Calculated properties

binary-encounter-Bethe (BEB) theory on Hartree-Fock orbitals with an ωB97M-V threshold run on gaseous SiI3, name: triiodosilyl radical (remark: not checked against measurements) finished: peak total electron-impact ionization cross section = 18.5 Å², electron energy at the peak of the ionization cross section = 54 eV
binary-encounter-Bethe (BEB) theory on Hartree-Fock orbitals with an ωB97M-V threshold run on gaseous SnH2, name: tin dihydride finished: peak total electron-impact ionization cross section = 5.79 Å²
binary-encounter-Bethe (BEB) theory on Hartree-Fock orbitals with an ωB97M-V threshold run on gaseous BH3(NHMe2), name: (dimethylamine)trihydridoboron (remark: not checked against measurements) finished: peak total electron-impact ionization cross section = 11.2 Å², electron energy at the peak of the ionization cross section = 72 eV
binary-encounter-Bethe (BEB) theory on Hartree-Fock orbitals with an ωB97M-V threshold run on gaseous HCOOMe, name: methyl formate finished: peak total electron-impact ionization cross section = 7.23 Å²
binary-encounter-Bethe (BEB) theory on Hartree-Fock orbitals with an ωB97M-V threshold run on gaseous MoFCl4, name: tetrachlorofluoromolybdenum (remark: not checked against measurements; its ionization threshold is unsure; Hartree-Fock's electronic state may differ from DFT's) finished: peak total electron-impact ionization cross section = 16.3 Å², electron energy at the peak of the ionization cross section = 78 eV
binary-encounter-Bethe (BEB) theory on Hartree-Fock orbitals with an ωB97M-V threshold run on gaseous SbEtCl2, name: dichloro(ethyl)antimony (remark: not checked against measurements) finished: peak total electron-impact ionization cross section = 15.7 Å², electron energy at the peak of the ionization cross section = 68 eV
binary-encounter-Bethe (BEB) theory on Hartree-Fock orbitals with an ωB97M-V threshold run on gaseous CrO2Me2, name: dimethyldioxochromium (remark: not checked against measurements; its ionization threshold is unsure; Hartree-Fock's electronic state may differ from DFT's) finished: peak total electron-impact ionization cross section = 11.1 Å², electron energy at the peak of the ionization cross section = 90 eV
binary-encounter-Bethe (BEB) theory on Hartree-Fock orbitals with an ωB97M-V threshold run on gaseous FeF2(CO)4, name: tetracarbonyldifluoroiron (remark: not checked against measurements; Hartree-Fock's electronic state may differ from DFT's; a ground state's spin is unsure) finished: peak total electron-impact ionization cross section = 14.5 Å², electron energy at the peak of the ionization cross section = 112 eV
binary-encounter-Bethe (BEB) theory on Hartree-Fock orbitals with an ωB97M-V threshold run on gaseous SiF3(OSiMe3), name: trifluoro(trimethylsiloxy)silane (remark: not checked against measurements) finished: peak total electron-impact ionization cross section = 16.8 Å², electron energy at the peak of the ionization cross section = 88 eV
binary-encounter-Bethe (BEB) theory on Hartree-Fock orbitals with an ωB97M-V threshold run on gaseous (SiH2O)3, name: cyclotrisiloxane finished: peak total electron-impact ionization cross section = 13.1 Å²
binary-encounter-Bethe (BEB) theory on Hartree-Fock orbitals with an ωB97M-V threshold run on gaseous GaMeI2, name: diiodo(methyl)gallium (remark: not checked against measurements) finished: peak total electron-impact ionization cross section = 16.0 Å², electron energy at the peak of the ionization cross section = 60 eV
binary-encounter-Bethe (BEB) theory on Hartree-Fock orbitals with an ωB97M-V threshold run on gaseous ZrH3(SH), name: trihydrido(sulfanyl)zirconium (remark: not checked against measurements; Hartree-Fock's electronic state may differ from DFT's) finished: peak total electron-impact ionization cross section = 9.73 Å², electron energy at the peak of the ionization cross section = 62 eV